Simulation summary

CrCo3 [Pm-3m] was studied in r2SCAN meta-GGA, where its density of states within about 0.2 eV of the Fermi level equals 1.359 states/eV per atom and its mean Fermi velocity equals 2.216 10⁵ m/s.
Within PBEsol+SOC, Ti3TaZn2 [P-3m1] is found to have a density of states within about 0.2 eV of the Fermi level of 1.283 states/eV per atom.
Within HSE12s, Hf3TaCN3 [Pm-3m] (on the lattice of Hf3ZrCN3) is found to have a density of states within about 0.2 eV of the Fermi level of 0.273 states/eV per atom.
W4ZnGeC2 [P-6m2] was studied in r2SCAN meta-GGA, where its density of states within about 0.2 eV of the Fermi level equals 0.405 states/eV per atom.